Task: estimate the r²SCAN+rVV10 result for Rh2Zr4Te13 (space group C2/m).
Answer: ρ 6.59 g/cc, energy relative to competing phases 103 meV per atom, cohesive energy per atom 4.31 eV per atom and electronic DOS g(E_F) 0.35 per eV per atom

Q: What does r²SCAN give for orthorhombic MoRuP?
A: The ρ is 9.36 g/cc, the energy relative to competing phases is -41 meV per atom, the cohesive energy per atom is 5.66 eV per atom and the electronic DOS g(E_F) is 0.41 per eV per atom.

Q: What does r²SCAN give for NbSi₁₅B₈P₈ (space group C2)?
A: The ρ is 2.86 g/cc, the energy relative to competing phases is 154 meV per atom and the cohesive energy per atom is 4.92 eV per atom.

Task: estimate the r²SCAN result for Hf₂TaAlC₂ (space group P6₃/mmc).
Answer: ρ 11.22 g/cc, energy relative to competing phases 36 meV per atom, cohesive energy per atom 7.39 eV per atom and electronic DOS g(E_F) 0.33 per eV per atom

Task: estimate the r²SCAN result for MnCu₃ (space group Pm3̄m).
Answer: ρ 8.23 g/cc, energy relative to competing phases 51 meV per atom, cohesive energy per atom 3.72 eV per atom and electronic DOS g(E_F) 0.45 per eV per atom

Q: What does r²SCAN+rVV10 give for YNiGa₃Ge (space group I4mm)?
A: The ρ is 6.94 g/cc, the energy relative to competing phases is 23 meV per atom, the cohesive energy per atom is 4.28 eV per atom and the electronic DOS g(E_F) is 0.35 per eV per atom.

Q: What does r²SCAN give for Ta₂TcOs (space group Fm3̄m)?
A: The ρ is 17.00 g/cc, the energy relative to competing phases is 10 meV per atom, the cohesive energy per atom is 8.01 eV per atom and the electronic DOS g(E_F) is 0.52 per eV per atom.

Q: What does HSE give for Mg7GaV8O16 (space group P-1)?
A: The ρ is 4.81 g/cc and the energy relative to competing phases is 116 meV per atom.

Task: estimate the r²SCAN result for Nd₅AsS₄ (space group I4/m).
Answer: ρ 6.24 g/cc, energy relative to competing phases 0 meV per atom and electronic DOS g(E_F) 0.43 per eV per atom

Experimentally, Hg (solid, R-3m) has a density of 14.26 g/cm³ (solid) and a cohesive energy of 15.5 kcal/mol.
Q: What does r²SCAN give for Hg (quicksilver) (space group Pm3̄m)?
A: The ρ is 12.25 g/cc, the cohesive energy per atom is 0.46 eV per atom and the electronic DOS g(E_F) is 0.297 per eV per atom.

Task: estimate the r²SCAN result for Sr₆HfO₈ (space group Fm3̄m).
Answer: ρ 5.31 g/cc, energy relative to competing phases 24 meV per atom and cohesive energy per atom 5.83 eV per atom

Task: estimate the r²SCAN result for Ru₅Ir₇ (space group Cm).
Answer: ρ 18.42 g/cc, energy relative to competing phases 21 meV per atom, cohesive energy per atom 6.78 eV per atom and electronic DOS g(E_F) 0.93 per eV per atom

Q: What does r²SCAN give for CaMg₃Si₄O₁₂ (space group C2)?
A: The ρ is 3.20 g/cc, the energy relative to competing phases is 16 meV per atom and the cohesive energy per atom is 6.11 eV per atom.

Task: estimate the r²SCAN result for HoCuS2 (space group Pnma).
Answer: ρ 5.97 g/cc and energy relative to competing phases -11 meV per atom

Q: What does B3LYP give for Ba₇NiTa₁₆O₄₈ (space group Cm)?
A: The ρ is 6.80 g/cc and the energy relative to competing phases is 30 meV per atom.

Task: estimate the r²SCAN result for Cu₂HgGeSe₂S₂ (space group C2).
Answer: ρ 6.02 g/cc, energy relative to competing phases 19 meV per atom and cohesive energy per atom 3.22 eV per atom

Task: estimate the r²SCAN+rVV10 result for Cs₂HfSe₃ (space group Cmcm).
Answer: ρ 5.18 g/cc, energy relative to competing phases -70 meV per atom and cohesive energy per atom 4.35 eV per atom

Task: estimate the r²SCAN result for K₂(NO₂)(NO₃) (space group P1).
Answer: ρ 2.06 g/cc, energy relative to competing phases 17 meV per atom and cohesive energy per atom 3.84 eV per atom

Q: What does r²SCAN give for PrAu₂Si₂ (space group I4/mmm)?
A: The ρ is 10.22 g/cc, the energy relative to competing phases is -31 meV per atom and the electronic DOS g(E_F) is 0.23 per eV per atom.

Task: estimate the r²SCAN result for Fe₃Co₅ (space group Cmmm).
Answer: ρ 8.49 g/cc, energy relative to competing phases 15 meV per atom, cohesive energy per atom 4.85 eV per atom and electronic DOS g(E_F) 0.68 per eV per atom

Q: What does r²SCAN give for VMo2C2 (space group R-3m)?
A: The ρ is 8.04 g/cc, the energy relative to competing phases is 78 meV per atom, the cohesive energy per atom is 6.48 eV per atom and the electronic DOS g(E_F) is 0.51 per eV per atom.

Task: estimate the r²SCAN result for Y₃GaO₆ (space group Cmc2₁).
Answer: ρ 5.41 g/cc, energy relative to competing phases 2 meV per atom and cohesive energy per atom 6.65 eV per atom

Task: estimate the r²SCAN result for Ca₂Ru₃O₈ (space group C2/m).
Answer: ρ 5.11 g/cc, energy relative to competing phases 35 meV per atom and cohesive energy per atom 5.36 eV per atom

Task: estimate the r²SCAN result for Ca2Au3 (space group Immm).
Answer: ρ 9.65 g/cc, energy relative to competing phases 12 meV per atom, cohesive energy per atom 3.69 eV per atom and electronic DOS g(E_F) 0.38 per eV per atom

Task: estimate the r²SCAN+rVV10 result for Sc3TiN4 (space group Cmmm).
Answer: ρ 4.62 g/cc, energy relative to competing phases 3 meV per atom, cohesive energy per atom 6.79 eV per atom and electronic DOS g(E_F) 0.17 per eV per atom

Task: estimate the r²SCAN result for DyCoGa (space group Pnma).
Answer: ρ 9.00 g/cc, energy relative to competing phases 25 meV per atom and electronic DOS g(E_F) 0.61 per eV per atom

Q: What does r²SCAN give for Ca₂V₃O₈ (space group C2/m)?
A: The ρ is 3.85 g/cc, the energy relative to competing phases is 31 meV per atom and the cohesive energy per atom is 6.07 eV per atom.

Q: What does r²SCAN give for Ba₂GaGeP (space group P2₁/m)?
A: The ρ is 4.55 g/cc, the energy relative to competing phases is 34 meV per atom and the cohesive energy per atom is 3.71 eV per atom.

Q: What does r²SCAN+U give for Zr₇SnMo₈O₃₂ (space group I4̄)?
A: The ρ is 6.67 g/cc and the energy relative to competing phases is 54 meV per atom.

Task: estimate the r²SCAN result for Cs₃Ca₂Br₇ (space group I4/mmm).
Answer: ρ 3.62 g/cc, energy relative to competing phases 0 meV per atom and cohesive energy per atom 3.52 eV per atom

When Pt (Fm-3m) is measured, the density is 21.5 g/cm³ (native platinum) and the cohesive energy is 5.84 eV per atom (0 K).
Task: estimate the r²SCAN+rVV10 result for Pt (platinum) (space group Fm3̄m).
Answer: ρ 21.43 g/cc, energy relative to competing phases 1 meV per atom and cohesive energy per atom 6.12 eV per atom

Q: What does r²SCAN give for ErPd₃Zn₂ (space group P6₃/mmc)?
A: The ρ is 10.30 g/cc, the energy relative to competing phases is 5 meV per atom and the electronic DOS g(E_F) is 0.46 per eV per atom.